First-principles data

Crystal  System  Theory  Remark  ¹¹⁵In quadrupolar coupling constant C_Q [MHz]
InGaZnO₄ in the amorphous phase  In atom (bonded to 6 O; 3.16 Å from the defect) at an O vacancy holding two H (charge +2; as one H on metal and a hydroxyl; the missing O was bonded to 3 In and 1 Zn; nearest metals In at 2.0 Å, In at 2.3 Å, In at 2.4 Å, Zn at 2.4 Å and Zn at 3.0 Å)  LAK on r²SCAN geometries  such values missed their lab check, which had only other elements; a learned potential made the glass  -139